Calculated properties

We ran DFT-HSE06 on a configurationally random alloy of AlSb0.636P0.364 in F-43m and found that its calculated band gap including spin-orbit coupling is 1.52 eV and its calculated bowing constant of the band gap is 1.40 eV.

When a configurationally random alloy of Mg0.857Zn0.143V2O6 in C2/m is calculated with DFT-HSE06, the calculated band gap including spin-orbit coupling is 4.10 eV, the calculated smallest direct gap is 4.12 eV and the calculated bowing constant of the band gap is 0.14 eV.

When a random alloy of SnO1.881S0.119 in P42/mnm is calculated with DFT-HSE06, the calculated band gap including spin-orbit coupling is 1.70 eV.

When a configurationally random alloy of GaP0.364As0.636 in F-43m is calculated with DFT-HSE06, the calculated band gap including spin-orbit coupling is 1.76 eV and the calculated bowing constant of the band gap is 0.15 eV.

We ran r2SCAN+rVV10 on Fe2 I1 La2 in P6_3/mmc and found that its calculated band gap including spin-orbit coupling is 0.00 eV.

When a random alloy of SrMo0.75Cr0.25O4 in I41/a is calculated with DFT-HSE06, the calculated band gap including spin-orbit coupling is 4.22 eV.

We ran r2SCAN+rVV10 on PuTe3 in Cmcm and found that its calculated band gap including spin-orbit coupling is 0.00 eV.

When a random alloy of In4.5Sc1.5WO12 in R-3 is calculated with DFT-HSE06, the calculated band gap including spin-orbit coupling is 4.20 eV.

We ran DFT-r2SCAN on Hf2Al4C5 in R-3m and found that its calculated band gap including spin-orbit coupling is 0.00 eV.

We ran DFT-HSE06 on a configurationally random alloy of Hf0.889Zr0.111Se2 in P-3m1 and found that its calculated band gap including spin-orbit coupling is 0.96 eV, its smallest direct gap among the calculated k-points is 2.19 eV and its calculated bowing constant of the band gap is 0.11 eV.

We ran r2SCAN+rVV10 on Bi1 Mg1 Zn1 in C2/m and found that its calculated band gap including spin-orbit coupling is 0.00 eV.

When a random alloy of Cu0.375Ag0.625AlS2 in I-42d is calculated with DFT-HSE06, the calculated band gap including spin-orbit coupling is 2.97 eV and the calculated bowing constant of the band gap is 0.79 eV.

When Pt1 Se1 Tl1 in C2/m is calculated with r2SCAN+rVV10, the calculated band gap including spin-orbit coupling is 0.00 eV.

When a configurationally random alloy of Sc2Te2.688Se0.312 in Fddd is calculated with DFT-HSE06, the calculated band gap including spin-orbit coupling is 0.37 eV, the calculated bowing constant of the band gap is 0.35 eV and the optical bowing coefficient including spin–orbit interaction is 0.27 eV.

When a random alloy of Cd0.896Zn0.104S in P63mc is calculated with DFT-HSE06, the calculated band gap including spin-orbit coupling is 2.30 eV and the calculated bowing constant of the band gap is 0.61 eV.

When a configurationally random alloy of CuAl0.233Sc0.767O2 in R-3m is calculated with DFT-HSE06, the calculated band gap including spin-orbit coupling is 3.53 eV, the calculated smallest direct gap is 3.64 eV and the calculated bowing constant of the band gap is 0.79 eV.

When double perovskite Sr2NiReO6 is calculated with DFT-r2SCAN, the calculated band gap including spin-orbit coupling is 0.00 eV.

When a configurationally random alloy of Al0.369Ga0.631P in F-43m is calculated with DFT-HSE06, the calculated band gap including spin-orbit coupling is 2.25 eV, the smallest direct gap among the calculated k-points is 3.20 eV and the calculated bowing constant of the band gap is 0.06 eV.

We ran DFT-HSE06 on a configurationally random alloy of SrZr0.125Hf0.875O3 in Pnma and found that its calculated band gap including spin-orbit coupling is 5.82 eV, its calculated smallest direct gap is 5.88 eV and its calculated bowing constant of the band gap is 0.36 eV.

We ran DFT-HSE06 on a configurationally random alloy of CaLuAlO4 in Pnma and found that its calculated band gap including spin-orbit coupling is 5.48 eV, its calculated bowing constant of the band gap is 1.52 eV and its optical bowing coefficient including spin–orbit interaction is 1.86 eV.

We ran DFT-HSE06 on a configurationally random alloy of Mg0.5Zn0.5Se in P6_3mc and found that its calculated band gap including spin-orbit coupling is 2.90 eV and its calculated bowing constant of the band gap is 0.35 eV.

We ran DFT-HSE06 on a configurationally random alloy of InTa0.9Nb0.1O4 in P2/c and found that its calculated band gap including spin-orbit coupling is 5.20 eV, its calculated smallest direct gap is 5.47 eV and its calculated bowing constant of the band gap is 0.73 eV.

When a configurationally random alloy of Cu2Cd0.5Zn0.5GeTe4 in I-42m is calculated with DFT-HSE06, the calculated band gap including spin-orbit coupling is 0.38 eV, the calculated smallest direct gap is 0.63 eV and the calculated bowing constant of the band gap is 0.03 eV.

We ran DFT-HSE06 on a random alloy of ZnSe0.964O0.036 in F-43m and found that its calculated band gap including spin-orbit coupling is 2.05 eV, its calculated bowing constant of the band gap is 7.04 eV and its optical bowing coefficient including spin–orbit interaction is 7.11 eV.